Calculated properties

AlGa₄P₅ (space group #160) | r2SCAN+rVV10 (remark: doubtful: it includes the strain energy of another functional's geometry) | formation enthalpy -0.55 eV per atom
Hf₂LaKSe₆ (space group #123) | PBEsol | formation enthalpy -1.34 eV per atom
NbTaAg₂O₆ (space group #148) | WC | formation enthalpy -2.05 eV per atom
WNb₆C₂As₅ (space group #156) | PBE (remark: doubtful: it includes the strain energy of another functional's geometry) | formation enthalpy -0.36 eV per atom
CaSrPb2O6 (space group P4/mmm) | MACE-MPA-0 (machine-learned potential) | formation enthalpy -1.69 eV per atom
Nb₂N₃ (space group #164) | r2SCAN (remark: doubtful: it includes the strain energy of another functional's geometry) | formation enthalpy -0.91 eV per atom
Sn₁₁Si (space group #8) | PBE | formation enthalpy 0.04 eV per atom
In₄PAs₂Sb (space group #25) | PBEsol | formation enthalpy -0.14 eV per atom
Cr₄ZnCoO₈ (space group #216) | PBE+U | formation enthalpy -2.20 eV per atom
Zr₂CaSrO₆ (space group #65) | SevenNet-0+D3(BJ) (machine-learned potential) | formation enthalpy -3.31 eV per atom
ZnMgSi₂O₆ (space group #8) | revPBE (remark: doubtful: it includes the strain energy of another functional's geometry) | formation enthalpy -2.22 eV per atom
δ-V2O5 (space group C2/c) | BLYP | formation enthalpy -2.54 eV per atom [measured: V2O5 (orthorhombic, Pmmn): formation enthalpy = -2.296 eV/atom (298 K)]
Pt₆FeMn (space group #123) | PBEsol | formation enthalpy -0.25 eV per atom
AlGa₂N₃ (space group #156), ordered P3m1 structure with 17% unlike-atom pairs | WC | formation enthalpy -1.07 eV per atom
TiSnSr₂O₆ (space group #123) | PBE | formation enthalpy -2.67 eV per atom
RhRu2Ag (space group P3m1) | PET-OMat-S (machine-learned potential) | formation enthalpy 0.15 eV per atom
NiHgO₂ (space group #166) | PBEsol | formation enthalpy -0.64 eV per atom
PtZrSe₂Te₂, two-dimensional crystal | MACE-MPA-0 (machine-learned potential) | formation enthalpy -0.68 eV per atom
AuTlS₂ (space group #194) | PBEsol | formation enthalpy -0.05 eV per atom
Co₂Cu₃Li₈O₁₀ (space group #8) | PBE+U | formation enthalpy -1.66 eV per atom
TiZrN₂ (space group #123) | PBEsol | formation enthalpy -1.86 eV per atom
Sn₂ZnCd₃O₈ (space group #6) | SevenNet-l3i5 (machine-learned potential) | formation enthalpy -1.34 eV per atom
Ag3Mo (space group Fm-3m) | PBE (remark: not the ground state) | formation enthalpy 0.68 eV per atom
Sn₅C₄Ge (space group #160) | rVV10 | formation enthalpy 0.76 eV per atom
Sn₂Cu₃Ni₃ (space group #25) | r2SCAN | formation enthalpy -0.05 eV per atom
SiC (space group P3m1) | rSCAN (remark: doubtful: it includes the strain energy of another functional's geometry) | formation enthalpy -0.09 eV per atom [measured: SiC (β, cubic, F-43m): formation enthalpy = -65.3 kJ/mol (298 K)]
zinc silicon nitride (ZnSiN₂) (space group #187) | PBE+D4 | formation enthalpy 0.30 eV per atom
SbB₅P₆ (space group #38) | PET-OMAD-S (machine-learned potential) (remark: doubtful: it includes the strain energy of another functional's geometry) | formation enthalpy 0.42 eV per atom
SrAl2Si2 (space group P-3m1) | PBEsol | formation enthalpy -0.30 eV per atom
AgBiSe2 (space group P3m1) | PBE | formation enthalpy -0.16 eV per atom [measured: AgBiSe2 (P-3m1): formation enthalpy = -0.244 eV/atom (298 K, EMF)]
magnesium sulfide (MgS) (space group #186) | MACE-MPA-0 (machine-learned potential) | formation enthalpy -1.42 eV per atom [measured: MgS (Fm-3m): formation enthalpy = -84.39 kcal/mol (298 K)]
PtIrW₂ (space group #25) | WC (remark: doubtful: it includes the strain energy of another functional's geometry) | formation enthalpy -0.29 eV per atom